Simulation summary

Task: estimate the r2SCAN+U result for WMgO4 (C2/m, no. 12).
Answer: mass density 5.60 g/cc and formation energy ΔE_cp relative to the most competing phases 54 meV atom⁻¹
Experimentally, WMgO4 (monoclinic, P2/c) has a density of 6.8 g/cm³.

Task: estimate the r2SCAN meta-GGA result for AlZn4O5 (I-4, no. 82).
Answer: mass density 5.20 g/cc, formation energy ΔE_cp relative to the most competing phases 143 meV atom⁻¹, atomization energy per atom 4.22 eV atom⁻¹ and D(E_F) 0.09 per eV per atom

Q: What does r2SCAN+rVV10 give for InCs2Sb2 (Pnma, no. 62)?
A: The mass density is 4.69 g/cc, the formation energy ΔE_cp relative to the most competing phases is 6 meV atom⁻¹ and the atomization energy per atom is 2.53 eV atom⁻¹.

Task: estimate the DFT (PBEsol) result for Ti2CaGe2O9 (R-3c, no. 167).
Answer: mass density 4.50 g/cc and formation energy ΔE_cp relative to the most competing phases 78 meV atom⁻¹

Task: estimate the r2SCAN+U result for VTiO3 (R3c, no. 161).
Answer: mass density 4.69 g/cc

Task: estimate the r2SCAN meta-GGA result for NbSc3N4 (P6_3/mmc, no. 194).
Answer: mass density 5.34 g/cc, atomization energy per atom 6.73 eV atom⁻¹ and D(E_F) 0.047 per eV per atom

Q: What does r2SCAN meta-GGA give for Rb2Fr2Se (R-3m, no. 166)?
A: The mass density is 3.29 g/cc and the D(E_F) is 0.495 per eV per atom.

Q: What does r2SCAN meta-GGA give for ZrMgN2 (I4_1/amd, no. 141)?
A: The mass density is 5.21 g/cc, the formation energy ΔE_cp relative to the most competing phases is -112 meV atom⁻¹ and the atomization energy per atom is 5.85 eV atom⁻¹.

Task: estimate the r2SCAN+D4 result for AlBiLuTe3 (P-3m1, no. 164).
Answer: mass density 6.41 g/cc and formation energy ΔE_cp relative to the most competing phases 57 meV atom⁻¹

Q: What does r2SCAN+rVV10 give for Cs2DyAg3Te4 (Pnma)?
A: The mass density is 6.47 g/cc and the formation energy ΔE_cp relative to the most competing phases is 30 meV atom⁻¹.

Task: estimate the r2SCAN meta-GGA result for Cs4CdGa12Sb6P4 (I-43m).
Answer: mass density 5.60 g/cc, formation energy ΔE_cp relative to the most competing phases 22 meV atom⁻¹ and atomization energy per atom 2.87 eV atom⁻¹

Q: What does r2SCAN+rVV10 give for GaAgBa3Te5 (Pnma, no. 62)?
A: The mass density is 5.75 g/cc, the formation energy ΔE_cp relative to the most competing phases is 65 meV atom⁻¹ and the atomization energy per atom is 3.88 eV atom⁻¹.

Q: What does r2SCAN+rVV10 give for AuAlO2 (Pna21)?
A: The mass density is 7.84 g/cc, the formation energy ΔE_cp relative to the most competing phases is 267 meV atom⁻¹ and the atomization energy per atom is 5.19 eV atom⁻¹.

Task: estimate the r2SCAN+rVV10 result for TiSeS (R3m, no. 160) (spin-paired calculation).
Answer: mass density 4.25 g/cc and atomization energy per atom 4.96 eV atom⁻¹

Q: What does r2SCAN meta-GGA give for V4AlSe8 (F-43m, no. 216)?
A: The mass density is 5.19 g/cc and the atomization energy per atom is 4.26 eV atom⁻¹.

Task: estimate the r2SCAN+rVV10 result for BiHgSrNa (P4/nmm, no. 129).
Answer: mass density 7.29 g/cc, formation energy ΔE_cp relative to the most competing phases 21 meV atom⁻¹ and atomization energy per atom 2.28 eV atom⁻¹